Calculated properties

crystal & system & method & remark & quadrupole coupling C_Q of ⁷¹Ga [MHz] \\
\hline
amorphous InGaZnO$_4$ quenched at 270 K/ps & Ga atom (bonded to 4 O; 3.90 Å from the defect) at an O vacancy (charge +2; the missing O was bonded to 1 In, 1 Ga and 1 Zn; nearest metals In at 1.9 Å, Zn at 2.0 Å, Ga at 2.5 Å, Ga at 3.1 Å and Ga at 3.3 Å) & HSE06 on r2SCAN geometries & such values missed their lab check; a learned potential made the glass & 15.5 \\